HSE06 gives orthorhombic K2ZrH6 (Ama2, #40) a calculated E_g (direct) of 4.32 eV and a calculated electronic band gap E_g with SOC included of 4.25 eV.
HSE06 gives triclinic NaAcP2S6 (P-1, #2) a calculated E_g (direct) of 3.90 eV, a calculated electronic band gap E_g with SOC included of 3.90 eV and a calculated minimum direct band gap with spin-orbit coupling of 3.90 eV.
HSE06 predicts that orthorhombic Na2MgPo2 (Ibam, #72) has a calculated E_g (direct) of 1.79 eV, a calculated electronic band gap E_g with SOC included of 1.06 eV and a calculated minimum direct band gap with spin-orbit coupling of 1.06 eV.
HSE06 gives monoclinic AgBi3O6 (P2/m, #10) a calculated E_g (direct) of 1.65 eV, a calculated electronic band gap E_g with SOC included of 1.48 eV and a calculated minimum direct band gap with spin-orbit coupling of 1.61 eV.
HSE06 predicts that monoclinic Li3Sc2NpS6 (C2/m, #12) has a calculated E_g (direct) of 1.57 eV.
HSE06 predicts that triclinic C10H24GaN3 (P-1, #2) has a calculated E_g (direct) of 5.55 eV and a calculated electronic band gap E_g with SOC included of 5.55 eV.
HSE06 predicts that Cs3Ba2USe6 (C2/m) has a calculated E_g (direct) of 2.28 eV.
HSE06 predicts that monoclinic Ba3Sn2VO9 (C2/m, #12) has a calculated E_g (direct) of 2.90 eV and a calculated electronic band gap E_g with SOC included of 2.87 eV.
HSE06 predicts that orthorhombic Hg2(HF2)F3 (Cmcm, #63) has a calculated E_g (direct) of 3.50 eV, a calculated electronic band gap E_g with SOC included of 2.72 eV and a calculated minimum direct band gap with spin-orbit coupling of 3.39 eV.
r2SCAN gives PbZnSiO4 (Pna21) a calculated E_g (direct) of 3.83 eV and a calculated electronic band gap E_g with SOC included of 3.30 eV.
HSE06 gives cubic CaEuAuBi (F-43m, #216) a calculated E_g (direct) of 0.25 eV.
HSE06 predicts that orthorhombic RbHg2AlSe4 (I222, #23) has a calculated E_g (direct) of 2.27 eV, a calculated electronic band gap E_g with SOC included of 2.03 eV and a calculated minimum direct band gap with spin-orbit coupling of 2.19 eV.
GW (G0W0 from r²SCAN) predicts that rhombohedral Sr4ZnRe2O12 (R-3m, #166) has a calculated E_g (direct) of 3.72 eV, a Z_VBM of 0.73, a quasiparticle weight at the conduction band minimum of 0.78, a calculated electronic band gap E_g with SOC included of 3.65 eV and a calculated minimum direct band gap with spin-orbit coupling of 3.65 eV.
r²SCAN+U+rVV10 gives trigonal FeCl3 (P312, #149) a calculated E_g (direct) of 2.21 eV.
HSE06 gives orthorhombic MnSc2TeO8 (Cmmm, #65) a calculated E_g (direct) of 2.63 eV and a calculated electronic band gap E_g with SOC included of 2.28 eV.
r²SCAN+rVV10 predicts that orthorhombic Ba2SmInSe5 (Cmc2_1, #36) (remark: 4f levels left out) has a calculated E_g (direct) of 1.51 eV.
HSE06 gives La2NiInO6 (P21/c) a calculated E_g (direct) of 2.19 eV.
HSE06 gives trigonal Li2UN2 (P-3m1, #164) a calculated E_g (direct) of 2.03 eV.
r²SCAN+U+rVV10 gives trigonal FeZrI6 (P-31m, #162) a calculated E_g (direct) of 2.02 eV and a calculated electronic band gap E_g with SOC included of 1.73 eV.
Experimentally, K2ZnSn2Se6 (tetragonal) has a band gap of 1.71 eV. HSE06 predicts that tetragonal K2ZnSn2Se6 (P4/ncc, #130) has a calculated E_g (direct) of 2.54 eV, a calculated electronic band gap E_g with SOC included of 2.42 eV and a calculated minimum direct band gap with spin-orbit coupling of 2.42 eV.
HSE06 predicts that monoclinic MgFe3O(PO4)3 (P2_1/m, #11) has a calculated E_g (direct) of 3.48 eV.
HSE06 gives rhombohedral YSc2AlS6 (R3, #146) a calculated E_g (direct) of 3.16 eV and a calculated electronic band gap E_g with SOC included of 2.73 eV.
HSE06 gives K3Na3CuBr8 (C2/m) a calculated E_g (direct) of 1.87 eV.
r2SCAN predicts that LiYbBO3 (P21/c) has a calculated E_g (direct) of 0.26 eV and a calculated electronic band gap E_g with SOC included of 0.00 eV.
HSE06 gives tetragonal BaGdNiFeO5 (P4mm, #99) a calculated E_g (direct) of 2.72 eV.
HSE06 gives Cs2Yb2BiP (P4mm) a calculated E_g (direct) of 1.56 eV, a calculated electronic band gap E_g with SOC included of 1.03 eV and a calculated minimum direct band gap with spin-orbit coupling of 1.07 eV.
HSE06 gives cubic CsSnI3 (Pm-3m) a calculated E_g (direct) of 0.49 eV, a calculated electronic band gap E_g with SOC included of 0.06 eV and a calculated minimum direct band gap with spin-orbit coupling of 0.06 eV.
r²SCAN+rVV10 predicts that hexagonal Rb5CuP2 (P6_3/mmc, #194) has a calculated E_g (direct) of 0.56 eV.
HSE06 predicts that Eu2BN2Cl (R-3m) has a calculated E_g (direct) of 1.78 eV.
HSE06 predicts that monoclinic Rb2DyYS4 (P2/m, #10) (remark: 4f levels left out) has a calculated E_g (direct) of 3.22 eV.
HSE06 predicts that orthorhombic Ac2IF5 (Immm, #71) has a calculated E_g (direct) of 5.78 eV, a calculated electronic band gap E_g with SOC included of 5.56 eV and a calculated minimum direct band gap with spin-orbit coupling of 5.56 eV.
HSE06 predicts that monoclinic Sr5La6Ta4O24 (C2/c, #15) has a calculated E_g (direct) of 5.09 eV, a calculated electronic band gap E_g with SOC included of 5.06 eV and a calculated minimum direct band gap with spin-orbit coupling of 5.06 eV.